DFT results

Formula	Symmetry	Case	Functional	Remark	Isotropic ⁷³Ge hyperfine constant [MHz]	⁷³Ge axial hyperfine parameter b (defined by A∥ = a + 2b) [MHz]
diamond-cubic Ge	Fd-3m	Ga on Ge's site next to S on Ge's site, at the measured lattice, charge 0, spin 1/2, about C3v symmetry, nucleus: Ge with 4 Ge at 2.45 Å, 6.11 Å from the atom with the most spin, mean of 6 alike	r2SCAN on HSE06 geometries	the cell is far too small for this state; sensitive to the k-mesh; the isotropic part lacks core polarization	-17.9	-0.46